ωB97M-V/SMD//B3LYP-D4 run on fourth intermediate in the aqueous cleavage of the Si-O bond of Si(NH2)3-OSiH3 (a cluster model of silicon oxynitride) by water, 3 further explicit waters, in pure water, associative path; at this point: adduct finished: Wiberg bond order (WBO) of the silicon–oxygen bond to the leaving group = 0.55, IAO-derived charge of the silicon center = 1.75 e, IAO partial charge of the leaving oxygen atom = -1.04 e
ωB97M-V/SMD//B3LYP-D4 run on second transition state in the aqueous cleavage of the Si-O bond of Si(CH3)(OH)2-OSiH3 (a cluster model of a low-k organosilicate) by NH3, 3 further explicit waters, etchant at 1 mol/L, associative path; at this point: Si-O breaks finished: Wiberg bond order (WBO) of the silicon–oxygen bond to the leaving group = 0.12, IAO-derived charge of the silicon center = 1.80 e, IAO partial charge of the leaving oxygen atom = -1.04 e
ωB97M-V/SMD//B3LYP-D4 run on the second transition state in the aqueous cleavage of the Si-O bond of SiF3-OB(OH)3⁻ (a cluster model of borosilicate glass) by HF with H3O⁺, 3 further explicit waters, etchant at 1 mol/L, its parts already together, associative path; at this point: H transfer finished: Wiberg bond order (WBO) of the silicon–oxygen bond to the leaving group = 0.62, IAO-derived charge of the silicon center = 2.06 e, IAO partial charge of the leaving oxygen atom = -0.81 e
ωB97M-V/SMD//B3LYP-D4 run on intermediate in the aqueous cleavage of the Si-O bond of Si(OH)3-OSn(OH)3 (a cluster model of a silicate of Sn) by water, 3 further explicit waters, in pure water, associative path; at this point: adduct finished: Wiberg bond order (WBO) of the silicon–oxygen bond to the leaving group = 0.42, IAO-derived charge of the silicon center = 1.88 e, IAO partial charge of the leaving oxygen atom = -0.84 e
ωB97M-V/SMD//B3LYP-D4 run on the second intermediate in the aqueous cleavage of the Si-O bond of SiH-O at a corner of the cage Si4O6, whose other corners bear H (a cluster model of hydrogen silsesquioxane) by OH⁻, 3 further explicit waters, etchant at 1 mol/L, associative path; at this point: adduct finished: Wiberg bond order (WBO) of the silicon–oxygen bond to the leaving group = 0.46, IAO-derived charge of the silicon center = 1.58 e, IAO partial charge of the leaving oxygen atom = -1.03 e
ωB97M-V/SMD//B3LYP-D4 run on second intermediate in the aqueous cleavage of the Si-O bond of SiF3-OGe(OH)3 (a cluster model of SiGe's oxide) by OH⁻, 3 further explicit waters, etchant at 1 mol/L, associative path; at this point: adduct finished: Wiberg bond order (WBO) of the silicon–oxygen bond to the leaving group = 0.55, IAO-derived charge of the silicon center = 1.94 e, IAO partial charge of the leaving oxygen atom = -0.97 e
ωB97M-V/SMD//B3LYP-D4 run on second transition state in the aqueous cleavage of the Si-O bond of Si(C3H7)(OH)2-OSiH3 (a cluster model of a low-k film or a silane's monolayer) by OH⁻, 3 further explicit waters, etchant at 1 mol/L, associative path; at this point: Si-O breaks finished: Wiberg bond order (WBO) of the silicon–oxygen bond to the leaving group = 0.24, IAO-derived charge of the silicon center = 1.77 e, IAO partial charge of the leaving oxygen atom = -1.06 e
ωB97M-V/SMD//B3LYP-D4 run on second transition state in the aqueous cleavage of the Si-O bond of Si(CH3)(OH)2-OSiH3 (a cluster model of a low-k organosilicate) by HF with acetic acid, 3 further explicit waters, etchant at 1 mol/L, its parts already together, associative path; at this point: H transfer finished: Wiberg bond order (WBO) of the silicon–oxygen bond to the leaving group = 0.55, IAO-derived charge of the silicon center = 1.82 e, IAO partial charge of the leaving oxygen atom = -1.02 e
ωB97M-V/SMD//B3LYP-D4 run on second intermediate in the aqueous cleavage of the Si-O bond of SiF3-OSi(NH2)3 (a cluster model of silicon oxynitride) by acid hydrolysis with H3O⁺, 3 further explicit waters, etchant at 1 mol/L, associative path; at this point: adduct finished: Wiberg bond order (WBO) of the silicon–oxygen bond to the leaving group = 0.61, IAO-derived charge of the silicon center = 2.02 e, IAO partial charge of the leaving oxygen atom = -1.00 e
ωB97M-V/SMD//B3LYP-D4 run on first transition state in the aqueous cleavage of the Si-O bond of SiH(OSiH3)2-OSiH3 (a cluster model of hydrogen silsesquioxane) by OH⁻, 3 further explicit waters, etchant at 1 mol/L, associative path; at this point: Si-O forms and H transfer finished: Wiberg bond order (WBO) of the silicon–oxygen bond to the leaving group = 0.71, IAO-derived charge of the silicon center = 1.67 e, IAO partial charge of the leaving oxygen atom = -1.02 e, Si-O Wiberg bond order (forming bond) = 0.06
ωB97M-V/SMD//B3LYP-D4 run on transition state in the aqueous cleavage of the Si-O bond of Si(CH3)3-OSi(OH)3 (a cluster model of a silylated oxide or low-k film) by water (helped by NH4⁺), 3 further explicit waters, etchant at 1 mol/L, direct path with no adduct; at this point: Si-O forms, Si-O breaks and 2 H transfers finished: Wiberg bond order (WBO) of the silicon–oxygen bond to the leaving group = 0.17, IAO-derived charge of the silicon center = 1.51 e, IAO partial charge of the leaving oxygen atom = -0.92 e, Si-O Wiberg bond order (forming bond) = 0.44
ωB97M-V/SMD//B3LYP-D4 run on the third transition state in the aqueous cleavage of the Si-O bond of Si(NHSiH3)(OSiH3)(OH)-OSiH3 (a cluster model of silicon oxynitride) by water, 3 further explicit waters, in pure water, associative path; at this point: H transfer finished: Wiberg bond order (WBO) of the silicon–oxygen bond to the leaving group = 0.42, IAO-derived charge of the silicon center = 1.82 e, IAO partial charge of the leaving oxygen atom = -0.91 e